Calculated properties

monoclinic C2N5Ti7 [C2/m], C2/m order with 48% unlike pairs by r²SCAN => N(E) within ~0.4 eV of EF 0.338 states/eV per atom